Compound, Space group, System, Theory, Remark, Result
decomposition of SiCl4* to SiCl3* + Cl* over silicon-terminated tetragonal MoSi2(112) with preadsorbed nitrogen (7.3 atoms/nm²), -, slab area 1.24 × 10⁻¹⁴ cm² per cell, rev-vdW-DF2, the layer has a lower arrangement that the search missed; the surface itself rearranges; may include a further rebuilding of the surface, Cl-Si distance in the transition state (breaking bond) 2.16 Å; magnitude of the transition state's imaginary frequency (rigid slab) 89 cm-1; net Bader charge on the adsorbate in the transition state -0.24 e; zero-point correction to the forward barrier -0.02 eV
gas-phase reaction NbCl5 + SiH4 → NbHCl4 + SiH3Cl, -, -, PBE0-D3(BJ), not checked against measurements, reaction enthalpy at 298 K 20.9 kJ/mol; reaction entropy at 298 K and 1 bar 28 J/(mol K)
gaseous YCl2(OMe), -, name: dichloro(methoxo)yttrium, ωB97M-V//ωB97X-D3(BJ), -, O 2p share of the orbital emptied by vertical ionization 65 %; Cl 3p share of the orbital emptied by vertical ionization 13 %; H 1s share of the orbital emptied by vertical ionization 12 %; C 2p share of the orbital emptied by vertical ionization 6 %; root-mean-square radius of the orbital emptied by vertical ionization 1.9 Å
the aqueous cleavage of the Ge-O bond of Ge(OH)2F-OSiH3 (a cluster model of SiGe's oxide) by F⁻, -, "3 further explicit waters, etchant at 1 mol/L, associative path", ωB97M-V/SMD//B3LYP-D4, this method missed its lab check, electronic energy of the third intermediate relative to the separated reactants (adduct) -70.1 kJ/mol; electronic energy of the fourth transition state relative to the separated reactants (Ge-O breaks) -69.2 kJ/mol; electronic energy of the product complex relative to the separated reactants -97.6 kJ/mol
hexagonal La2O3, -, niobium substituting for lanthanum, HSE06, -, zero phonon line (hole capture at charge +1) 3.81 eV; relaxation energy (hole capture at charge +1) 1.26 eV; mean phonon energy (hole capture at charge +1) 60 meV; lower bound on the Huang Rhys factor (hole capture at charge +1) 21.0; classical barrier to nonradiative capture (hole capture at charge +1) 1.29 eV; emission peak if radiative (hole capture at charge +1) 2.55 eV
C in place of N at the 180° domain wall on (10-10) in wurtzite AlN, -, "the zigzag inversion boundary IDB*, charge -1, one defect per 93 Å² of wall, wall moving held flat", LDA on r2SCAN+rVV10 geometries, "not checked against measurements; uncorrected for its images' field, which can attract the wall", barrier for the wall to step through the defect (easier direction) 2.801 eV; barrier for the wall to step through the defect (harder direction) 2.887 eV; highest overall climb for the wall to pass the defect (easier direction) 3.035 eV; highest overall climb for the wall to pass the defect (harder direction) 3.055 eV
gaseous HfF4(thf), -, thf: tetrahydrofuran, PBE0-D3(BJ), -, Hf-F distance (centre to ligand) 1.912 Å; Hf-O distance (centre to ligand) 2.298 Å; intrinsic atomic orbital charge on the central Hf 1.91 e; Bader charge on the central Hf 2.83 e
O-site Cl dopant in a-Ga2O3, -, "for EF at the conduction band minimum and ½Cl2 and ½O2 reservoirs, at the oxygen site formerly bound to gallium at 1.83, 1.91 and 1.92 Å", HSE06, "a learned potential made the glass; not checked against measurements; one site in one model; the ion has left its site, so it's more like an interstitial near a neutral vacancy", formation energy (charge -1) 3.21 eV
the gas-phase reaction ZnMe(nBu) → ZnHMe + C4H8, -, C4H8: 1-butene, PBE0-D3(BJ), -, magnitude of the transition state's imaginary frequency 735 cm-1; C-H distance in the transition state (breaking bond) 1.674 Å; Zn-C distance in the transition state (breaking bond) 2.093 Å; Zn-H distance in the transition state (forming bond) 1.667 Å
0.25 ML O(hcp)/Ru(0001)-(2×2), -, "N atom (in C6H14NSi; bonded to 2 C and Si) of reacted SiH3(NiPr2) (split into C6H14NSi (on O and Ru) and 3 × H (on Ru)), coverage 0.99 × 10¹⁴ cm⁻²", r2SCAN ΔSCF on r2SCAN+rVV10 geometries, "its lab check passed, but had no case like this; other products may be lower", "core-level N 1s binding energy (from the Fermi level, calibrated to one measured line) 397.60 eV"
gaseous cyclo[C(CHCH2)CHCHCHCHCH], -, -, PBE0-D3(BJ), -, shortest C-H distance 1.080 Å; longest C-H distance 1.09 Å; shortest C-C distance 1.330 Å; longest C-C distance 1.46 Å
hydroxylated (001) surface of monoclinic HfO2 with 7.6 bridging OH groups per nm², -, "band of the bend of OH bonded to two Hf (the highest in wavenumber of 3 such; 2 modes per cell) at the reacting site before the step O-H* + SiMe3(NMe2) → O-SiMe3* + HNMe2, computational cell 1.1 nm² in area", r2SCAN+rVV10, not checked against measurements, "infrared intensity (per cell, field normal to the surface) 1.4 km/mol"
Al(CH3)2Cl2* → Al(CH3)Cl2* + CH3* on Al/Co-terminated CoAl(110), -, -, RPBE//rev-vdW-DF2, this method puts whole depositions too far uphill; a bond is so stretched that an adsorbate may be little more than its pieces; a pose with a barely broken bond is lower, reaction energy (each species adsorbed separately) -0.21 eV
hydrogenated amorphous silicon carbide (SiC:H) with 42% H (modelled as Si40C44H60), -, "one Ne atom, at one cell's bottleneck, centred 1.71 Å from the nearest atom of the undisturbed glass, closest contact Ne to H 1.93 Å", r2SCAN+rVV10, not checked against measurements; the glass is a bond-switching model, "barrier to permeation (highest point of the easiest path through the glass, relative to the free gas) 0.46 eV; barrier to diffusion (highest point of the easiest path through the glass, relative to the lowest site) 0.56 eV; zero-point correction to the barrier to permeation 0.03 eV"
freestanding (-111)-oriented monoclinic Hf0.5Zr0.5O2 (P21/c) thin film with a thickness of 2 cation layers, -, "ordering: alternating Hf/Zr planes, surface substitution: O → 2 F, substitutions per face per cell: 4, cell area: 44 Å²", HSE06 on r2SCAN+rVV10 geometries, this method missed its lab check; it may have no barrier to the lower form; only metastable; the k-mesh can miss a band edge, "ionisation energy (from the bulk band edge, face with the higher vacuum level) 11.11 eV; ionisation energy (from the bulk band edge, face with the lower vacuum level) 10.54 eV"
CuAu-ordered AlGaAs2, -, "lithium in an interstitial position, ordered alloy", HSE06, a lower state may be missing; this method missed its lab check, highest stable charge 1 e; lowest stable charge 0.00 e
Si dangling bond (backed by three O) with added F near the interface of SiO2 on Si(001), -, 3.1 Å into the a-SiO2 from interface 1, r²SCAN, "one site in one model; the site was built around H, so may be tight; a lower structure may be missing; not checked against measurements", binding energy (positive if bound) relative to interstitial F 4.3 Å into the amorphous SiO2 (Fermi level at the VBM of Si) 4.24 eV; binding energy (positive if bound) relative to interstitial F 4.3 Å into the amorphous SiO2 (Fermi level at mid-gap of Si) 3.86 eV; binding energy (positive if bound) relative to interstitial F 4.3 Å into the amorphous SiO2 (Fermi level at the CBM of Si) 3.48 eV
InGaZnO4 with an amorphous structure, -, "H atom (neighbours Zn at 1.63 Å (which has 2 O), Zn at 1.65 Å (4 O); nearest O at 2.68 and 2.74 Å) at an O vacancy holding two H (charge 0; as two H on metals; the missing O was bonded to 1 Ga and 2 Zn; nearest metals Zn at 1.5 Å, Zn at 2.7 Å, Zn at 2.8 Å, Zn at 3.5 Å and Ga at 3.5 Å)", HSE06 on r2SCAN geometries, "such values missed their lab check, which had only other elements; a learned potential made the glass; the structure isn't a minimum in HSE06; includes a lasting rearrangement of the glass", quadrupole coupling C_Q of ²H 0.105 MHz; field-gradient asymmetry η 0.02
F_O in amorphous In-Ga-Zn-O (In:Ga:Zn = 10:1:1), -, mean value over the sites, r²SCAN, "a learned potential made the glass; not checked against measurements; some sites trap no further electrons; some of its traps are shallow in r2SCAN, and may ionise in a larger cell", transition level below conduction band (+1/-1) -1.24 eV
"Sc-substituted polar orthorhombic HfO2 with Sc on 6.25% of cation sites, having compensating vacancies on 1.56% and uncompensated vacancies on 1.56% of its O sites", -, "0 GPa, Hf30Sc2O62 quasirandom supercell, single configuration, single domain, 1-axis on the long axis, 3-axis on the polarization vector as defined from cubic fluorite", PBEsol, not checked against measurements, "piezoelectric constant d33 -2.2 pm/V; piezoelectric constant d31 -2.0 pm/V; piezoelectric constant d32 -1.8 pm/V; piezoelectric constant d15 -2.1 pm/V; piezoelectric constant d24 8.3 pm/V; piezoelectric constant d33,f of a clamped film (along c) -3.44 pm/V"
"4H-SiC(0001), with one H on each top Si atom, after adsorbing 4.1 HF per nm²", -, "periodic surface cell, 0.98 nm² in area", r2SCAN+rVV10, "a rebuilt layer, which a real surface needn't reach; on the hexagonally stacked one of this polytype's two terraces; this method missed its lab check on level shifts", highest occupied level of the slab's upper half (relative to vacuum) -6.76 eV; lowest unoccupied level of the slab's upper half (relative to vacuum) -3.75 eV
HfSi2, "Cmcm, orthorhombic", hafnium vacancy, r2SCAN + transition-state theory with r2SCAN vibrations, this method missed its lab check on diffusion in compounds; a lower path may exist, log10 of the defect's own diffusion coefficient in cm²/s at 300 °C (along c) -47.7
amorphous In-Ga-Zn oxide (In:Ga:Zn = 1:3:2), -, "Ga atom (bonded to 4 O at 1.82 to 1.89 Å) (the lower in coupling of 2 such), defect-free, quenched sample 2", HSE06 on r2SCAN geometries, "such values missed their lab check; a learned potential made the glass; the sign means little, as η is near 1", quadrupole coupling C_Q of ⁷¹Ga 10.2 MHz
ZnO, -, "lithium in an interstitial position paired with sulfur substituting for oxygen, charge +1, atom: Li with 3 O at 1.93 to 1.94 Å, 6 Zn at 2.42 to 2.50 Å and 1 S at 2.57 Å, part of the defect", PBEsol ΔSCF on r2SCAN geometries, "such values missed their lab check, which had only other elements", core-level Li 1s binding-energy shift (relative to Li on Zn's site at charge -1) 2.29 eV